Computed values

At the diffusion Monte Carlo on cohesion (with LDA's fixed nodes, against r²SCAN+rVV10) level, NaSrPS4 (P21/m) shows a correction by diffusion Monte Carlo to the cohesive energy of -0.20 eV per atom.

At the diffusion Monte Carlo on cohesion (with LDA's fixed nodes, against r²SCAN+rVV10) level, orpiment (As2S3) (P21/c) shows a correction by diffusion Monte Carlo to the cohesive energy of -0.13 eV per atom.

At the diffusion Monte Carlo on cohesion (with LDA's fixed nodes, against r²SCAN) level, Zr2N2S (P63/mmc) shows a correction by diffusion Monte Carlo to the cohesive energy of 0.17 eV per atom.

At the diffusion Monte Carlo on cohesion (with LDA's fixed nodes, against r²SCAN) level, Ba2SiTe4 (P21/m) shows a correction by diffusion Monte Carlo to the cohesive energy of 0.01 eV per atom.

At the diffusion Monte Carlo on cohesion (with LDA's fixed nodes, against r²SCAN+rVV10) level, Te2O5 (P21) shows a correction by diffusion Monte Carlo to the cohesive energy of -0.47 eV per atom.

According to diffusion Monte Carlo on cohesion (with LDA's fixed nodes, against r²SCAN), ZnBeSe2 (I-42d) has a correction by diffusion Monte Carlo to the cohesive energy of -0.08 eV per atom.

At the diffusion Monte Carlo on cohesion (with LDA's fixed nodes, against r²SCAN) level, Ca6ZrS8 (Fm-3m) shows a correction by diffusion Monte Carlo to the cohesive energy of -0.14 eV per atom.

At the diffusion Monte Carlo on cohesion (with LDA's fixed nodes, against r²SCAN) level, Sr5(BO3)3Br (C2221) shows a correction by diffusion Monte Carlo to the cohesive energy of -0.09 eV per atom.

At the diffusion Monte Carlo on cohesion (with LDA's fixed nodes, against r²SCAN) level, LiC5H3O4N2·H2O (P1) shows a correction by diffusion Monte Carlo to the cohesive energy of -0.03 eV per atom.

At the diffusion Monte Carlo on cohesion (with LDA's fixed nodes, against r²SCAN) level, SeO2 (P42/mbc) shows a correction by diffusion Monte Carlo to the cohesive energy of -0.12 eV per atom.

At the diffusion Monte Carlo on cohesion (with LDA's fixed nodes, against r²SCAN+rVV10) level, TeSe2 (C2) shows a correction by diffusion Monte Carlo to the cohesive energy of -0.24 eV per atom.

According to diffusion Monte Carlo on cohesion (with LDA's fixed nodes, against r²SCAN), calcium ferrite-type CaAl2O4 has a correction by diffusion Monte Carlo to the cohesive energy of 0.00 eV per atom.